Computed values

Task: estimate the DFT-PBE result for cubic ordered SrSe₀.₂₅S₀.₇₅ [#221] (remark: doubtful: it includes the strain energy of another functional's geometry).
Answer: enthalpy of mixing ΔH_mix from the Fm3̄m end members SrSe and SrS 11.08 meV atom⁻¹

Q: What does DFT-PBEsol give for Sr2SeS [P4/mmm] (remark: doubtful: it includes the strain energy of another functional's geometry)?
A: The enthalpy of mixing ΔH_mix from the Fm3̄m end members SrSe and SrS is 14.27 meV atom⁻¹.